Simulation summary

Sn_Zn + H near the interface of amorphous Al2O3 on amorphous InGaZn4O7, z = 6.8 Å into amorphous InGaZn4O7, with z = 0 at interface 1 by HSE06 (remark: one site in one model; a metastable level; the glass itself may hold the carrier; this method missed its lab check) → ε(+2/+1) − E_VBM, a-InGaZn4O7 1.75 eV
an O vacancy near the interface of amorphous HfO2 on amorphous InGaZn4O7, 1.0 Å into the amorphous HfO2 from interface 1 by HISS (remark: one site in one model; a metastable level in HSE06; the same calculation in HSE06 missed its lab check) → ε(+1/0) − E_VBM, a-InGaZn4O7 3.25 eV